SiC (space group P-6m2) / LDA / B0 207 GPa; vs measured: SiC (phase not stated): bulk modulus 224 GPa